Relaxed structures from a DFT study of these cases:
- C on O's site with added H near the interface of amorphous HfO2 on amorphous In3GaZn2O8
- C on O's site near the interface of amorphous HfO2 on amorphous In3GaZn2O8

They can include metastable forms and reference structures, such as a clean host or a free molecule. Learned potentials proposed many of the starting structures, and made any amorphous part.

A periodic cell (CGa10HHf40In30O159Zn20, charge +4, net moment 1 μB), relaxed in r2SCAN:
261
Lattice="11 0 0 0 11 0 0 0 26.6804" pbc="T T T"
In 1.717 9.238 0.245
O 4.346 5.74 0.336
O 5.084 10.986 0.507
Ga 0.827 4.069 0.729
O 3.46 8.254 0.739
In 9.626 1.809 0.927
O 10.496 5.372 0.887
Zn 5.068 1.851 1.063
O 0.412 7.759 1.13
O 6.987 5.289 1.424
Zn 6.908 7.376 1.417
O 7.412 9.633 1.49
O 8.855 7.322 1.613
In 9.617 9.368 1.772
O 0.601 2.591 1.905
O 1.942 5.052 1.943
O 0.705 10.188 1.892
In 1.889 0.924 1.972
In 4.857 9.496 1.953
In 3.641 6.51 2.109
Zn 7.216 0.402 2.253
In 8.878 5.217 2.295
O 9.246 0.38 2.443
O 3.584 2.115 2.415
Zn 5.89 4.102 2.426
Ga 0.724 6.427 2.405
O 6.412 2.256 2.481
O 9.153 3.161 2.72
O 5.379 7.601 2.753
O 3.134 10.395 2.956
Zn 3.01 3.779 3.183
O 2.096 7.285 3.358
O 4.575 5.007 3.467
O 5.77 10.692 3.543
O 10.505 5.845 3.648
In 1.54 9.219 3.669
Zn 4.241 0.858 3.844
Zn 7.75 2.423 3.885
In 0.005 3.326 3.928
O 10.287 9.049 3.884
O 0.742 1.205 4.248
O 7.894 5.572 4.211
In 9.969 0.097 4.447
In 5.781 6.555 4.598
In 9.238 7.331 4.582
O 1.862 3.883 4.702
O 8.011 0.646 4.834
O 7.297 8.044 4.877
In 6.629 9.887 5.261
O 3.604 1.266 5.586
O 6.987 3.06 5.607
O 9.744 3.539 5.579
O 3.871 6.938 5.681
Ga 8.056 4.594 5.799
O 1.876 9.433 5.761
In 2.643 5.255 6.018
In 1.623 0.875 6.168
O 6.313 5.485 6.302
O 9.902 7.781 6.513
Ga 3.35 8.488 6.516
O 4.831 9.65 6.505
O 10.632 10.95 6.479
In 7.687 1.398 6.764
Zn 5.441 3.557 6.801
Zn 0.259 9.08 6.901
Ga 4.397 0.397 7.01
O 7.52 10.329 7.128
O 0.987 5.438 7.232
O 3.737 4.181 7.409
In 10.71 3.813 7.473
O 8.808 5.102 7.492
O 5.712 1.539 7.555
O 0.899 2.071 7.862
Ga 9.203 6.867 7.896
O 2.878 0.208 8.02
O 9.045 2.217 8.036
Zn 6.092 6.104 8.047
O 2.697 8.047 8.191
In 10.342 0.56 8.504
O 6.163 4.098 8.689
Zn 1.463 6.571 8.714
O 7.544 7.371 8.671
O 0.426 9.713 8.826
In 7.203 9.413 8.911
O 10.533 6.983 9.199
Zn 2.251 1.794 9.251
In 8.126 3.794 9.274
Zn 5.849 1.767 9.523
In 4.138 4.43 9.471
In 2.463 9.722 9.526
O 10.233 4.235 9.649
O 5.115 6.394 9.748
O 9.038 10.027 9.666
O 4.062 2.36 9.903
O 6.215 10.883 10.12
O 2.485 5.633 10.159
Ga 10.53 8.764 10.244
O 10.269 1.204 10.507
O 7.468 2.259 10.48
Ga 9.883 5.901 10.72
O 2.196 0.407 10.784
O 4.062 9.142 10.821
O 8.134 5.201 10.882
In 6.859 6.745 10.907
O 1.443 8.198 10.868
In 8.323 0.502 11.022
O 1.692 2.981 11.079
In 3.559 7.196 11.074
In 10.652 3.063 11.339
O 9.372 7.616 11.255
O 6.971 8.716 11.368
Ga 5.554 9.873 11.534
Zn 0.583 0.392 11.851
In 3.433 1.959 11.874
O 3.991 4.124 12.031
In 1.964 4.793 12.105
O 10.634 9.734 12.121
H 7.254 3.048 12.227
O 10.823 5.13 12.156
O 5.333 6.749 12.526
O 5.649 1.865 12.756
In 1.04 8.287 12.915
In 8.824 8.814 12.866
O 7.794 10.818 12.883
C 6.533 2.843 13.02
O 10.635 1.772 13.059
O 2.58 6.612 13.091
Ga 4.827 5.143 13.258
O 5.139 10.112 13.382
O 2.55 1.034 13.514
O 6.193 3.896 13.781
O 10.459 7.362 13.85
Zn 5.773 8.119 13.915
O 1.231 3.91 13.993
Zn 9.072 2.302 14.123
O 7.617 7.979 14.241
Hf 6.409 0.551 14.293
Zn 3.286 10.393 14.267
Hf 10.822 5.473 14.373
O 9.191 4.229 14.476
O 2.23 8.748 14.571
Hf 1.14 2.017 14.674
O 4.292 5.319 15.004
O 8.201 0.794 15.277
O 5.14 1.953 15.326
Hf 3.071 7.013 15.315
O 0.693 10.84 15.318
Zn 8.213 6.814 15.586
O 4.823 8.088 15.589
O 1.376 5.967 15.743
Zn 9.977 0.272 15.777
O 10.405 2.279 15.754
Hf 5.649 3.929 15.945
O 2.379 2.271 16.245
O 9.859 5.919 16.212
O 3.226 10.589 16.228
O 6.043 10.775 16.17
O 6.869 5.489 16.38
O 7.359 2.879 16.504
Hf 9.199 3.877 16.573
Hf 1.469 9.648 16.778
Hf 4.237 1.138 16.949
O 7.589 7.978 17.095
O 2.462 7.823 17.204
Hf 5.766 8.96 17.184
Hf 7.66 1.004 17.376
O 4.423 3.539 17.431
O 10.767 8.303 17.38
O 0.114 4.134 17.558
Hf 0.592 6.397 17.637
O 9.432 10.731 17.568
Hf 2.036 3.336 17.91
O 5.872 1.329 18.332
O 9.181 2.118 18.252
O 8.6 4.726 18.264
Hf 7.041 6.08 18.363
O 5.272 7.431 18.414
Hf 9.003 8.821 18.377
O 4.477 9.973 18.494
O 1.287 10.696 18.455
O 7.221 10.098 18.558
O 3.319 1.877 18.708
O 2.133 5.231 18.671
O 0.86 2.174 19.105
Hf 10.464 0.612 19.261
O 5.948 4.843 19.314
Hf 5.191 3.048 19.515
Hf 10.068 3.721 19.487
O 10.666 5.902 19.493
O 8.336 7.234 19.509
Hf 3.642 8.185 19.479
O 1.518 7.773 19.745
O 10 9.575 19.961
Hf 5.882 10.732 20.084
Hf 2.482 0.708 20.162
O 6.804 2.47 20.507
Hf 1.525 5.818 20.64
O 9.81 1.972 20.703
O 8.708 4.516 20.745
O 3.632 6.569 20.657
O 4.497 1.07 20.756
O 2.704 9.754 20.774
O 5.048 9.046 20.902
O 0.607 0.216 21.004
O 0.482 4.022 21.039
O 4.244 3.72 21.164
Hf 9.28 6.363 21.181
Hf 0.69 9.097 21.216
O 7.293 10.679 21.429
O 2.27 1.953 21.757
O 0.096 7.009 21.857
Hf 7.486 3.494 22.02
Hf 0.281 2.162 22.134
O 8.012 7.624 22.103
Hf 4.385 5.519 22.273
O 6.401 5.208 22.388
O 2.244 5.66 22.532
Hf 3.878 9.152 22.647
Hf 4.141 2.169 22.693
Hf 8.184 9.536 22.696
O 1.94 8.582 22.833
O 10.204 9.408 22.781
O 4.188 0.046 23.127
O 8.854 5.373 23.088
O 6.186 2.369 23.258
O 8.919 2.613 23.271
O 4.787 7.388 23.28
O 4.021 4.061 23.645
O 0.587 0.68 23.722
O 0.449 3.269 23.831
Hf 7.257 6.588 23.825
Hf 1.345 6.869 23.851
O 7.265 8.643 24.286
O 8.617 10.919 24.262
O 3.215 1.838 24.575
Hf 9.722 4.205 24.56
Hf 7.522 1.694 24.685
Hf 10.502 10.242 24.696
O 6.132 0.183 24.914
O 10.923 5.907 24.903
O 3.725 9.2 24.868
O 5.744 5.793 24.994
O 2.797 6.302 25.06
O 0.574 8.493 25.239
Hf 4.128 0.121 25.276
Hf 1.179 1.883 25.279
O 8.041 3.499 25.491
O 8.399 6.248 25.508
Hf 3.854 4.309 25.62
Hf 4.482 7.377 25.61
Hf 7.269 9.888 26.093
O 10.852 0.544 26.204
O 10.598 3.101 26.194
O 9.281 9.137 26.221
O 2.17 3.489 26.292
Zn 6.755 4.677 26.298
O 5.292 3.141 26.356
Hf 10.028 7.102 26.358
O 2.389 0.304 26.515
O 7.917 0.949 26.644
O 6.03 8.284 26.572

A periodic cell (CGa10HHf40In30O159Zn20, charge +4, net moment 1 μB), relaxed in r2SCAN:
261
Lattice="11 0 0 0 11 0 0 0 26.6804" pbc="T T T"
In 1.703 9.247 0.248
O 4.33 5.741 0.347
O 5.048 0.02 0.512
Ga 0.829 4.084 0.727
O 3.444 8.259 0.743
In 9.617 1.83 0.909
O 10.5 5.388 0.896
Zn 5.025 1.886 1.066
O 0.396 7.777 1.135
O 6.972 5.316 1.422
Zn 6.894 7.397 1.416
O 7.403 9.638 1.48
O 8.845 7.335 1.591
In 9.611 9.37 1.777
O 0.587 2.602 1.889
In 4.843 9.514 1.94
O 0.7 10.198 1.903
In 1.879 0.94 1.978
O 1.926 5.055 1.973
In 3.63 6.521 2.119
Zn 7.213 0.445 2.18
In 8.864 5.254 2.299
O 9.248 0.389 2.412
O 3.555 2.161 2.429
Zn 5.865 4.138 2.421
Ga 0.711 6.444 2.41
O 6.389 2.294 2.458
O 9.141 3.193 2.686
O 5.369 7.626 2.757
O 3.133 10.42 2.962
Zn 2.994 3.808 3.255
O 2.085 7.299 3.367
O 4.563 5.034 3.487
O 5.771 10.733 3.493
O 10.49 5.875 3.662
In 1.545 9.236 3.674
Zn 4.251 0.896 3.825
Zn 7.728 2.484 3.854
In 10.998 3.358 3.887
O 10.283 9.069 3.915
O 0.751 1.248 4.231
O 7.877 5.613 4.211
In 9.97 0.141 4.415
In 5.775 6.589 4.605
In 9.241 7.356 4.639
O 8.015 0.725 4.773
O 1.819 3.933 4.769
O 7.299 8.073 4.907
In 6.647 9.941 5.188
O 9.701 3.569 5.52
O 3.63 1.318 5.571
O 6.957 3.119 5.597
O 3.87 6.974 5.698
Ga 8.029 4.647 5.805
O 1.905 9.468 5.768
In 1.645 0.916 6.146
In 2.611 5.318 6.076
O 6.33 5.546 6.329
O 10.649 10.993 6.449
Ga 3.385 8.537 6.528
O 4.88 9.695 6.529
O 9.921 7.768 6.601
In 7.689 1.448 6.709
Zn 5.424 3.602 6.814
Zn 0.26 9.121 6.848
Ga 4.427 0.457 6.996
O 7.634 10.372 7.005
In 10.69 3.825 7.354
O 0.956 5.481 7.358
O 3.748 4.271 7.45
O 8.855 5.091 7.527
O 5.739 1.604 7.557
O 0.878 2.13 7.847
O 2.902 0.28 8.001
O 9.062 2.26 8.005
Ga 9.228 6.85 7.987
Zn 6.041 6.161 8.067
O 2.754 8.074 8.22
In 10.354 0.595 8.467
O 6.156 4.211 8.724
O 7.556 7.329 8.746
In 7.196 9.386 8.705
Zn 1.534 6.617 8.799
O 0.515 9.785 8.759
Zn 2.212 1.854 9.258
In 8.027 3.67 9.252
O 10.5 7.089 9.415
In 4.146 4.44 9.532
In 2.561 9.784 9.499
Zn 5.761 1.65 9.569
O 9.046 9.887 9.619
O 5.096 6.464 9.786
O 4.02 2.373 9.879
O 6.243 10.766 9.915
O 9.857 4.326 9.953
Ga 10.646 8.893 10.146
O 2.511 5.651 10.247
O 10.19 1.164 10.489
O 7.384 2.19 10.5
O 2.091 0.402 10.751
In 8.229 0.388 10.939
Ga 10.008 5.94 10.863
O 1.478 8.223 10.887
O 4.047 9.252 10.921
In 6.766 6.904 10.963
O 1.664 2.961 11.052
In 3.552 7.282 11.127
In 10.642 2.993 11.4
O 8.743 7.007 11.533
O 7.212 4.715 11.601
O 6.891 8.875 11.597
Ga 5.495 10.134 11.603
Zn 0.504 0.295 11.835
In 3.455 1.791 11.873
O 10.515 9.538 11.985
O 4.032 4 12.11
In 2.027 4.699 12.158
O 10.916 5.109 12.217
O 5.349 0.936 12.309
H 7.694 3.05 12.599
C 7.146 3.997 12.605
O 5.246 6.811 12.552
In 8.714 8.748 12.831
In 1.051 8.238 12.95
O 7.897 10.958 12.921
O 10.669 1.655 13.061
O 2.578 6.547 13.149
Ga 4.754 5.199 13.241
O 2.466 0.893 13.515
O 6.421 4.243 13.632
O 5.119 9.856 13.651
O 10.461 7.287 13.808
O 1.218 3.813 14.011
Zn 5.791 8.055 14.003
Hf 6.289 0.447 14.186
Zn 9.157 2.12 14.192
Zn 3.304 10.315 14.306
Hf 10.852 5.405 14.403
O 7.641 8.056 14.382
O 9.239 4.096 14.458
O 2.21 8.685 14.631
Hf 1.152 1.916 14.697
O 4.282 5.241 15.001
O 5.172 1.986 15.098
O 8.126 0.747 15.281
O 0.628 10.737 15.32
Hf 3.067 6.952 15.359
Zn 8.252 6.81 15.626
O 4.808 7.961 15.696
Zn 9.898 0.132 15.755
O 10.421 2.166 15.8
O 1.378 5.883 15.782
Hf 5.701 3.91 15.877
O 2.419 2.287 16.216
O 9.854 5.854 16.201
O 5.953 10.806 16.193
O 3.175 10.627 16.268
O 6.882 5.465 16.365
O 7.358 2.837 16.482
Hf 9.198 3.806 16.579
Hf 1.464 9.611 16.79
Hf 4.279 1.183 16.866
O 7.571 7.936 17.137
O 2.425 7.771 17.233
Hf 5.751 8.939 17.21
Hf 7.633 0.956 17.361
O 4.547 3.447 17.363
O 10.735 8.253 17.395
O 0.087 4.085 17.569
O 9.401 10.686 17.579
Hf 0.582 6.368 17.661
Hf 1.983 3.292 17.904
O 5.857 1.296 18.329
O 9.158 2.084 18.253
O 8.583 4.684 18.254
Hf 7.027 6.048 18.365
Hf 8.983 8.782 18.399
O 5.275 7.406 18.45
O 4.456 9.912 18.522
O 1.249 10.659 18.465
O 7.196 10.067 18.559
O 3.313 1.856 18.661
O 2.13 5.166 18.679
O 0.844 2.131 19.107
Hf 10.436 0.574 19.264
O 5.922 4.819 19.313
Hf 5.187 3.016 19.505
Hf 10.034 3.687 19.498
O 10.656 5.864 19.496
O 8.321 7.188 19.525
Hf 3.635 8.152 19.496
O 1.504 7.733 19.752
O 9.974 9.547 19.98
Hf 2.47 0.683 20.129
Hf 5.857 10.7 20.084
O 6.792 2.448 20.506
O 4.479 1.05 20.737
O 9.794 1.94 20.708
O 8.685 4.495 20.748
Hf 1.514 5.781 20.652
O 3.614 6.523 20.659
O 2.69 9.733 20.772
O 5.035 9.016 20.926
O 0.597 0.191 20.999
O 0.463 3.991 21.039
O 4.244 3.696 21.165
Hf 9.267 6.34 21.196
Hf 0.68 9.075 21.218
O 7.28 10.659 21.418
O 2.26 1.929 21.73
O 0.085 6.985 21.862
Hf 7.459 3.479 22.023
Hf 0.278 2.131 22.126
O 8.006 7.613 22.108
Hf 4.373 5.498 22.276
O 6.388 5.2 22.393
O 2.226 5.637 22.543
Hf 4.122 2.152 22.684
Hf 3.861 9.143 22.657
Hf 8.175 9.528 22.693
O 1.925 8.567 22.835
O 10.195 9.397 22.785
O 4.183 0.038 23.124
O 8.837 5.362 23.09
O 6.164 2.355 23.26
O 8.889 2.604 23.273
O 4.763 7.375 23.288
O 4.005 4.046 23.645
O 0.586 0.667 23.719
O 0.433 3.251 23.818
Hf 7.242 6.583 23.828
Hf 1.332 6.857 23.854
O 7.25 8.637 24.281
O 8.602 10.916 24.262
O 3.195 1.826 24.566
Hf 9.714 4.191 24.551
Hf 7.5 1.692 24.69
Hf 10.492 10.238 24.694
O 6.119 0.171 24.918
O 10.908 5.897 24.901
O 3.705 9.199 24.873
O 5.728 5.789 25.001
O 2.782 6.296 25.067
O 0.564 8.487 25.24
Hf 4.114 0.121 25.278
Hf 1.169 1.882 25.277
O 8.038 3.493 25.499
O 8.384 6.254 25.507
Hf 3.85 4.313 25.619
Hf 4.464 7.376 25.614
Hf 7.269 9.879 26.082
O 10.832 0.552 26.195
O 10.599 3.117 26.187
O 9.275 9.138 26.213
O 5.292 3.139 26.333
O 2.167 3.49 26.291
Zn 6.755 4.679 26.302
Hf 10.019 7.104 26.355
O 2.369 0.309 26.515
O 6.009 8.298 26.566
O 7.897 0.949 26.65

A periodic cell (CGa10HHf40In30O159Zn20, charge +1), relaxed in r2SCAN:
261
Lattice="11 0 0 0 11 0 0 0 26.6804" pbc="T T T"
O 4.367 5.743 0.326
In 1.719 9.245 0.253
O 5.053 0.031 0.504
Ga 0.842 4.079 0.74
O 3.474 8.27 0.713
In 9.64 1.837 0.935
O 10.507 5.392 0.912
Zn 5.027 1.893 1.063
O 0.411 7.781 1.132
O 7.007 5.32 1.416
Zn 6.909 7.402 1.402
O 7.4 9.657 1.464
O 8.857 7.351 1.6
In 9.599 9.4 1.774
In 1.881 0.952 1.938
O 0.589 2.61 1.923
O 1.946 5.074 1.948
In 4.851 9.527 1.935
O 0.683 10.221 1.885
In 3.634 6.531 2.082
Zn 7.195 0.453 2.182
In 8.882 5.262 2.324
O 3.557 2.16 2.421
O 6.425 2.317 2.425
Zn 5.874 4.153 2.397
Ga 0.72 6.446 2.411
O 9.218 0.415 2.451
O 5.371 7.63 2.729
O 9.155 3.207 2.767
O 3.104 10.411 2.925
Zn 2.993 3.814 3.245
O 2.095 7.339 3.316
O 4.569 5.043 3.449
O 5.747 10.76 3.5
O 10.5 5.905 3.674
In 1.504 9.256 3.68
Zn 4.179 0.862 3.848
Zn 7.704 2.471 3.883
O 10.246 9.099 3.882
In 10.96 3.363 4.014
O 7.898 5.635 4.229
O 0.653 1.273 4.307
In 9.907 0.134 4.483
In 5.737 6.622 4.604
In 9.209 7.386 4.619
O 1.814 3.993 4.728
O 7.261 8.127 4.834
O 7.963 0.726 4.852
In 6.59 9.968 5.25
O 3.444 1.323 5.521
O 6.97 3.147 5.586
O 3.805 6.991 5.644
O 9.724 3.574 5.703
Ga 8.042 4.67 5.839
O 1.785 9.412 5.758
In 2.554 5.345 6.106
In 1.487 1.005 6.26
O 6.288 5.58 6.298
O 4.736 9.729 6.367
O 10.528 0.021 6.532
O 9.864 7.86 6.534
Ga 3.296 8.534 6.501
In 7.597 1.486 6.791
Zn 5.419 3.669 6.761
Ga 4.245 0.436 6.935
Zn 0.214 9.162 6.957
O 7.422 10.414 7.127
O 5.557 1.639 7.395
O 3.744 4.294 7.398
O 0.966 5.549 7.394
O 8.753 5.222 7.501
In 10.587 3.986 7.659
O 2.723 0.263 7.939
O 0.695 2.174 7.929
Ga 9.134 6.975 7.928
Zn 6.171 6.165 8.086
O 2.757 8.114 8.216
O 8.759 2.181 8.303
In 10.192 0.577 8.589
O 6.203 4.189 8.643
O 7.505 7.496 8.688
Zn 1.447 6.708 8.907
In 6.98 9.536 8.926
O 0.393 9.759 8.856
Zn 5.353 1.547 9.324
O 10.418 7.026 9.267
Zn 1.917 1.987 9.416
In 4.214 4.506 9.459
In 2.481 9.77 9.529
In 7.964 3.711 9.6
O 8.942 9.998 9.609
O 5.301 10.641 9.597
O 3.769 2.508 9.832
O 10.046 4.277 9.762
O 5.189 6.49 9.784
O 2.558 5.627 10.197
Ga 10.46 8.755 10.241
O 10.221 1.151 10.601
O 6.523 2.44 10.638
O 2.213 0.46 10.736
O 1.371 8.071 10.723
Ga 9.832 5.902 10.805
In 6.951 7.029 11
O 7.992 5.244 11.142
In 3.652 7.173 11.131
O 6.749 9.09 11.13
O 1.4 2.928 11.247
In 8.475 0.169 11.311
O 9.119 7.639 11.298
O 3.66 9.201 11.32
Ga 5.248 10.097 11.482
C 6.793 1.574 11.661
Zn 0.666 0.348 11.829
In 10.301 2.944 11.794
In 3.397 1.978 11.878
O 10.688 9.64 12.004
O 3.955 4.066 12.105
In 1.912 4.767 12.082
O 5.58 0.948 12.157
O 10.956 5.599 12.239
H 7.17 2.155 12.536
O 5.335 6.751 12.488
In 1.242 8.299 12.818
Zn 8.235 4.109 12.906
O 10.815 1.33 13.239
Ga 5.016 5.056 13.207
O 2.58 6.601 13.156
In 9.097 8.636 13.168
O 8.139 10.508 13.276
O 5.204 9.884 13.536
O 2.679 1.04 13.576
O 6.491 4.12 13.735
Zn 5.843 8.045 13.939
O 1.126 3.913 13.958
O 7.644 7.491 14.002
O 10.696 7.612 14.072
Zn 3.388 10.378 14.326
Hf 6.427 0.337 14.358
Hf 10.988 5.631 14.428
O 9.187 4.702 14.513
O 2.287 8.77 14.618
Hf 1.157 2.012 14.708
Zn 9.794 0.576 14.772
O 4.359 5.287 14.949
O 5.29 1.909 15.079
Hf 3.174 6.982 15.307
O 0.521 10.921 15.444
O 8.089 0.436 15.537
Zn 8.281 6.645 15.57
O 4.919 7.981 15.643
O 10.418 2.402 15.676
Hf 5.865 3.902 15.74
O 1.529 5.916 15.835
O 5.784 10.676 16.135
O 2.479 2.381 16.218
O 10.047 5.983 16.338
O 3.13 10.731 16.28
O 7.521 2.83 16.414
O 6.929 5.455 16.423
Hf 9.302 3.874 16.471
Hf 1.413 9.719 16.715
Hf 4.348 1.222 16.826
O 7.686 7.945 17.03
Hf 5.846 8.893 17.211
O 4.702 3.406 17.314
O 2.544 7.831 17.268
Hf 7.845 0.981 17.428
O 10.847 8.31 17.411
O 0.176 4.1 17.608
Hf 0.69 6.436 17.676
O 9.518 10.704 17.717
Hf 2.051 3.318 17.916
O 8.654 4.647 18.248
O 5.951 1.26 18.289
O 9.301 2.104 18.289
Hf 9.073 8.812 18.339
Hf 7.104 6.007 18.377
O 5.332 7.362 18.427
O 4.519 9.876 18.527
O 7.244 10.028 18.51
O 1.338 10.663 18.504
O 3.397 1.879 18.663
O 2.229 5.178 18.727
O 0.941 2.133 19.145
Hf 10.534 0.563 19.268
Hf 5.264 2.99 19.432
O 6.005 4.808 19.378
Hf 3.631 8.139 19.371
Hf 10.102 3.693 19.464
O 10.719 5.874 19.515
O 8.375 7.197 19.495
O 1.524 7.715 19.733
O 10.044 9.475 20.017
Hf 5.923 10.68 20.035
Hf 2.543 0.668 20.091
O 6.872 2.418 20.463
Hf 1.567 5.777 20.649
O 4.555 1.036 20.717
O 9.865 1.946 20.734
O 3.657 6.573 20.663
O 2.758 9.698 20.74
O 8.759 4.509 20.758
O 5.124 9.024 20.916
O 0.681 0.177 21.027
O 4.325 3.678 21.138
O 0.535 3.994 21.051
Hf 9.327 6.362 21.15
Hf 0.738 9.069 21.197
O 7.369 10.665 21.37
O 2.337 1.925 21.712
O 0.138 6.983 21.888
Hf 7.507 3.465 21.969
Hf 0.361 2.143 22.093
O 8.046 7.62 22.086
Hf 4.435 5.484 22.214
O 6.448 5.192 22.383
O 2.294 5.635 22.545
Hf 4.177 2.145 22.649
Hf 3.933 9.127 22.59
Hf 8.236 9.532 22.654
O 1.99 8.558 22.829
O 10.248 9.4 22.8
O 4.218 0.029 23.105
O 8.899 5.4 23.096
O 6.214 2.349 23.237
O 8.907 2.625 23.277
O 4.83 7.36 23.276
O 4.06 4.046 23.622
O 0.629 0.671 23.727
O 0.457 3.252 23.82
Hf 7.284 6.59 23.798
Hf 1.37 6.861 23.825
O 8.634 10.926 24.249
O 7.299 8.653 24.256
Hf 9.74 4.207 24.538
O 3.229 1.832 24.553
Hf 7.54 1.709 24.675
Hf 10.525 10.251 24.687
O 3.762 9.194 24.848
O 6.147 0.189 24.917
O 10.954 5.905 24.916
O 5.777 5.789 24.99
O 2.819 6.295 25.058
Hf 4.139 0.115 25.248
O 0.593 8.498 25.238
Hf 1.193 1.895 25.269
O 8.072 3.504 25.505
O 8.414 6.272 25.504
Hf 3.87 4.318 25.59
Hf 4.506 7.375 25.574
Hf 7.297 9.886 26.055
O 10.853 0.574 26.198
O 10.622 3.129 26.199
O 9.302 9.151 26.217
O 5.309 3.155 26.338
O 2.194 3.494 26.298
Zn 6.78 4.689 26.293
Hf 10.046 7.109 26.352
O 2.389 0.302 26.497
O 6.048 8.297 26.539
O 7.936 0.956 26.642
